Computed values

1. TaVC2 [C2/m]: r2SCAN+SOC mean density of states in a window of roughly ±0.4 eV centred on EF 0.433 states/eV per atom
2. Ni3PdCo(11-20) slab [R3m], 7.6 Å thick: PBEsol surface energy 2.29 J/m2
3. Al8Cu2IrRu [C222], neutral Cu-on-Al antisite defect (Cu_Al) (next to 11 Al, 2 Cu and 2 Ru), 36-atom simulation cell, with respect to the elemental phases: r2SCAN+SOC (remark: doubtful: it includes the strain energy of another functional's geometry) defect formation energy 1.01 eV
4. AlGaPdRu [Pmmm]: r2SCAN a 3.077 Å, lattice parameter b 4.205 Å, c 4.227 Å
5. SnTaTi, slab model of the (001) surface, thickness ≈ 7 Å, Al substituted for the outermost Sn: vdW-DF2 mean density of states in a window of roughly ±0.2 eV centred on EF 1.448 states/eV per atom
6. Ir2HfMg(110) slab [Fm-3m], 8.9 Å thick: r2SCAN average nearest-neighbour interatomic distance 2.672 Å, film thickness (nucleus to nucleus) 7.385 Å, minimum atomic pair distance r_min 2.620 Å
7. Al6Ga4P5Sb5 [P1]: r2SCAN a 4.119 Å, lattice parameter b 7.123 Å, c 16.95 Å
8. SnSrF6(001) slab [Fm-3m], 4.4 Å thick: LDA electron affinity (EA) 3.50 eV